At the an optimally tuned hybrid with spin-orbit coupling level, Na₂TeO₃ [P2₁/c, #14] shows a computed E_g of 5.32 eV. According to r2SCAN, YNi2RhPt2 [Cmmm] has a heat of formation of -0.56 eV per atom.